{"compound": "thermal ALD of Ru on Ru(0001) using Ru(acac)2(CO)2 and Al(CH3)3", "system": "doses: 10 Pa for 2 s then 100 Pa for 10 s, with 5 s purges, acac: acetylacetonate", "method": "a mean-field microkinetic model on RPBE//rev-vdW-DF2 (worse than guessing on published processes)", "remark": "this model missed its lab check; the model has no sink for the precursor's carbon, so any that stays limits growth; no growth of Ru, with solid C favoured; that may be false, as this functional puts deposition too far uphill", "net Ru loading per cycle at T = 100 °C [atoms/nm²]": 0.00, "net Ru loading per cycle at T = 200 °C [atoms/nm²]": 0.00}
{"compound": "thermal ALD of RuSi on Ru/Si-terminated CsCl-type RuSi(110) from Ru(EtCp)2, then SiCl4, then H2", "system": "doses: 10 Pa for 2 s then 100 Pa for 10 s then 100 Pa for 10 s, with 5 s purges", "method": "a mean-field microkinetic model on rev-vdW-DF2 (worse than guessing on published processes)", "remark": "this model missed its lab check; growth from the precursor alone may be false; the model has no sink for the precursor's carbon, so any that stays limits growth; some by-products' volatility is assumed; self-limited growth, with solid C favoured", "net Ru loading per cycle at T = 400 °C [atoms/nm²]": 0.42, "net Si loading per cycle at T = 400 °C [atoms/nm²]": 0.51}